Computed values

Calculations on UW4C4 [P4/m, no. 83] with r2SCAN yield a dNN(W–C) of 2.06 Å and a dNN(U–C) of 2.53 Å.